{"compound": "Ni(111)/LaAlO3(11−20) interface", "method": "r2SCAN+rVV10", "interfacial distance [Å]": 1.56}
{"compound": "AgC2S2O6F6 bilayer", "method": "r2SCAN+rVV10", "work of adhesion (Wad) [J/m^2]": 0.16, "shear stiffness per unit area [GPa/nm]": 10.0, "interlayer gap between outermost atomic planes [Å]": 2.236}
{"compound": "Pbcn W2C(101) on Fd-3m Ge(111)", "method": "r2SCAN+rVV10 with HSE06 band edges", "remark": "this method failed a lab check: a barrier's change between two metals on one substrate", "electron barrier height [eV]": 0.52, "hole barrier height [eV]": 0.15}
{"compound": "MoS2(0001) [P6_3/mmc]/TlAsS2(001) [P2_1/c] stack", "method": "r2SCAN+rVV10", "ideal work of separation (W_sep) [J/m^2]": 0.33, "shortest interfacial contact distance [Å]": 3.15, "interface dipole potential [eV]": 0.23}
{"compound": "I-42d CdSnAs2(110) on P-4m2 InGaSb2(112) [zincblende (110)], fit 2", "method": "r2SCAN+rVV10 with dielectric-dependent hybrid r2SCAN band edges", "remark": "not checked against measurements", "band offset VBM(CdSnAs2) − VBM(InGaSb2) [eV]": -0.57, "band offset CBM(CdSnAs2) − CBM(InGaSb2) [eV]": -0.44}
{"compound": "Tm2O3(110) [Ia-3]/Cu3TaTe4(110) [P-43m] stack", "method": "r2SCAN+rVV10", "ideal work of separation (W_sep) [J/m^2]": 0.80, "shortest interfacial contact distance [Å]": 1.92, "interface dipole potential [eV]": -1.05}
{"compound": "monolayer ZrS3 on Ti(10-11)", "method": "r2SCAN+rVV10", "remark": "the sheet didn't stay whole", "work of separation without relaxation [J/m^2]": 6.761, "interlayer distance [Å]": 1.453, "contact work function [eV]": 4.067, "vacuum level change (sheet-covered minus bare surface) [eV]": 0.640}
{"compound": "substitutional Se on the Si site at the C54-TiSi2(111)/Si(001) interface", "system": "1.12 × 10¹⁴ atoms per square centimeter", "method": "DFT-r2SCAN", "remark": "an idealized interface; this method failed its lab check", "segregation energy from bulk Si [eV]": -1.94, "segregation energy referenced to the C54-TiSi2 interior (negative favours the interface) [eV]": -0.73, "dopant redistribution energy from Si bulk into C54-TiSi2 bulk [eV]": -1.22, "ΔΦBn (doped − undoped) [eV]": 0.02}
{"compound": "ZnTe(110) [F-43m]/GaSb(110) [F-43m] heterostructure", "method": "r2SCAN+rVV10 with dielectric-dependent hybrid r2SCAN band edges", "remark": "this method missed its lab check", "band offset CBM(ZnTe) − CBM(GaSb) [eV]": 0.85, "expt.": "the interface of GaSb with ZnTe: conduction band offset 1.25 eV (in size, crystalline ZnTe on GaSb(110), photoemission)"}
{"compound": "CaZrO3(010) [Pnma]/Ag(100) [Fm-3m] stack", "method": "r2SCAN+rVV10", "remark": "it rests on a soft mode; this method missed its lab check", "film's through-thickness static dielectric constant κ": 46.8}
{"compound": "crystalline Hf3WC4 gate electrode on a-HfSiO4", "method": "DFT-r2SCAN", "remark": "a learned potential made the glass", "vacuum work function of the electrode cleaved from the insulator [eV]": 3.349, "ideal work of separation with unrelaxed surfaces [J/m^2]": 1.269}
{"compound": "HfOs on 4H-SiC(0001)", "method": "DFT-r2SCAN", "interface energy [J/m^2]": 2.09}
{"compound": "IrO2/InAlAs2(001) metal-semiconductor junction", "method": "r2SCAN with HSE06 band edges", "remark": "this method failed a lab check: a barrier's change between two contacts on one III–V crystal; this method failed a lab check: a barrier's change between two nitrides or other such compounds on Si or Ge", "electron barrier height [eV]": 0.97, "hole barrier height [eV]": 0.39}
{"compound": "a-Ga0.7Y0.3O1.5 in contact with 4H-SiC", "method": "r2SCAN with hybrid band edges", "remark": "a learned potential made the glass; this method failed a lab check: barrier for electrons", "conduction band offset (CBO, barrier for electrons) [eV]": -0.237}
{"compound": "AlAs(110) [F-43m]/Th2N2Te(101) [I4/mmm] stack", "method": "r2SCAN+rVV10", "ideal work of separation (W_sep) [J/m^2]": 0.83, "shortest interfacial contact distance [Å]": 1.87, "interface dipole potential [eV]": 2.17}
{"compound": "a-Zn0.6Y0.4O0.73N0.31 in contact with InGaSb2", "method": "r2SCAN with hybrid band edges", "remark": "a learned potential made the glass; this method failed its lab check", "conduction band offset (CBO, barrier for electrons) [eV]": 1.271, "valence band offset (VBO, barrier for holes) [eV]": 1.633}